First-principles data

[DFT-HSE06] Au2GaMn (space group Fm-3m, No. 225), (110) facet, 8.9 Å slab: net moment = 1.1 μB per atom
[DFT-r2SCAN] ordered AlP0.375As0.5Sb0.125 (space group Pm, No. 6), neutral antimony monovacancy, supercell size: 64 atoms: mean outward shift of the defect site's first shell of neighbours = -0.329 Å, largest shift of a host atom = 0.593 Å
[DFT-HSE06] Ba5Rh2Au (space group Fmmm), neutral Rh interstitial, 32-atom cell: density of states within about 0.4 eV of the Fermi level = 0.513 states/eV per atom
[DFT-r2SCAN] bcc vanadium metal, substitutional scandium atom, substituted fraction x = 1/32: density of states within about 0.4 eV of the Fermi level = 1.582 states/eV per atom
[mTASK] Fe3PdPt2 (space group P2/m, No. 10), (001) facet, 6.5 Å slab: density of states within about 0.2 eV of the Fermi level = 0.627 states/eV per atom, spin polarisation near the Fermi level = -59.66 %, largest spin moment on one atom = 3.524 μB
[HSE12] AuGe2LaPd (space group P4/nmm, No. 129), (100) facet, 6.6 Å slab: computed band gap = 0.0 eV
[PBEsol+SOC] C15 YbFe2 (space group Fd-3m) (remark: 4f moments left out): density of states within about 0.4 eV of the Fermi level = 1.075 states/eV per atom, largest spin moment on one atom = 1.676 μB, largest orbital moment on one atom, in size = 0.040 μB
[PET-OMat-S (machine-learned potential)] Hf2Fe3Sn (space group P63/mmc), neutral Sn vacancy, 36-atom cell, from the pure elements: defect formation energy = 2.7 eV
[DFT-r2SCAN] BiO5RbSr2 (space group Immm, No. 71), (100) facet, 6.3 Å slab: electron affinity = 3.0 eV
[DFT (LDA)] Se2Te (space group C2/m, No. 12), 2D sheet, 1 monolayer: ionization potential = 5.5 eV
[optB88-vdW] Rh3Ta (space group P6_3/mmc, No. 194), (0001) facet, 6.6 Å slab (remark: doubtful: it includes the strain energy of another functional's geometry): surface energy = 2.5 J/m²
[DFT-r2SCAN] Cd3Mg3S4Te2 (space group P3m1, No. 156), arsenic substitutional on tellurium (next to 3 Cd and 1 Mg), substituted fraction x = 1/8 (remark: doubtful: the moment doesn't fit the electron count, so bands are partly filled on this k-mesh): net spin moment of the cell = 0.556 μB, largest spin moment on one atom = 0.171 μB
[DFT-r2SCAN] Pt5In, (010) film, about 8 Å thick ({110} on the underlying cubic axes), with Au for the outermost Pt: work function = 5.1 eV
[SevenNet-l3i5 (machine-learned potential)] ordered SrCuSb0.25As0.75 (space group I4mm, No. 107): transverse speed of sound in a polycrystal = 1.850 km/s, elastic Debye temperature = 213.9 K
[DFT-PBEsol] calcium zirconium trioxide (CaZrO3) (space group R3c, No. 161), (11-20) facet, 11.3 Å slab: electron affinity = 2.1 eV
[HISS] AuBi, (10-10)-oriented slab, ~12 Å thick, outermost Bi replaced by Pb: density of states within about 0.2 eV of the Fermi level = 0.273 states/eV per atom
[PET-OMat-S (machine-learned potential)] Pt2PdNi6 (space group P42/mnm): shear modulus (Hill average) = 80.30 GPa, Young's modulus (Hill average) = 213.0 GPa, elastic constant C11 = 332.9 GPa, elastic constant C12 = 108.1 GPa, elastic constant C13 = 168.7 GPa, elastic constant C33 = 280.8 GPa
[DFT-HSE06] Au3In4 (space group C2/m), neutral In vacancy (10-fold site), 28-atom cell, Au-rich (remark: doubtful: it includes the strain energy of another functional's geometry): defect formation energy = 0.6 eV
[MS2] IrAl3 (space group P63/mmc): density of states within about 0.4 eV of the Fermi level = 0.227 states/eV per atom
[DFT-HSE06] Zr4Fe2Pt2Sb3As (space group C2): mean distance from Sb to its 10 nearest neighbours = 2.917 Å, mean distance from As to its 10 nearest neighbours = 2.881 Å
[HSEsol] Al8Cu2MoNb (space group P312, No. 149), neutral aluminum monovacancy (next to 6 Al, 3 Cu and 3 Nb), supercell size: 36 atoms: density of states within about 0.4 eV of the Fermi level = 0.363 states/eV per atom
[rVV10] ZrPt2Se4Te2 (space group P3m1), neutral Zr-on-Pt antisite (next to 3 Se and 3 Te), 36-atom cell, from the pure elements: defect formation energy = -1.3 eV
[DFT (LDA)] BaO3Sr2 (space group Immm, No. 71) (remark: doubtful): hole mass (harmonic mean over directions) = 0.908 m_e
[PBEsol+DMFT] La2Cu2O5 (space group Pbam), Na substituting for La, 1 in 8: largest lasting moment of a d shell in the paramagnet = 0.369 μB, largest instantaneous moment of a d shell = 0.879 μB
[DFT-r2SCAN] TaNb14Ir (space group Cmmm): lattice constant a = 6.559 Å, lattice constant b = 9.332 Å, lattice constant c = 9.248 Å
[rVV10] 1T-titanium disulphide, arsenic substitutional on titanium, substituted fraction x = 1/9: substitution energy = 4.2 eV
[optB86b-vdW] AlBaCuSi2 (space group I-4m2, No. 119), (100) facet, 8.7 Å slab (remark: doubtful: it includes the strain energy of another functional's geometry): surface energy = 1.0 J/m²
[PET-OMat-S (machine-learned potential)] Mg2NiSi (space group P6_3/mmc, No. 194), (10-10) facet, 10.6 Å slab: surface energy = 1.4 J/m²
[DFT-HSE06] Ba5F2N4Ta (space group Cm, No. 8), sulfur substitutional on nitrogen (4-fold site), substituted fraction x = 1/12 (remark: doubtful: the cell isn't fully relaxed): density of states within about 0.4 eV of the Fermi level = 0.180 states/eV per atom
[DFT-HSE06] HgIn4Se3 (space group Pmn2_1, No. 31), (010) facet, 8.0 Å slab: computed band gap = 0.8 eV
[N12] CrIr5Mo2 (space group Amm2, No. 38), neutral iridium monovacancy (site 3 of 3), supercell size: 32 atoms, reference: pure elements (remark: doubtful: it includes the strain energy of another functional's geometry): defect formation energy = 3.8 eV
[DFT-PBEsol] CuF6Pt (space group P-1, No. 2), vanadium substitutional on platinum, substituted fraction x = 1/6: computed gap between filled and empty levels = 0.000 eV